DFT results

Ti3RhPt2 (P4/mmm)
functional: PET-OMat-S (machine-learned potential)
bulk modulus: 184 GPa

Al4P3As (No. 121)
functional: GFN1-xTB (tight binding)
bulk modulus: 69 GPa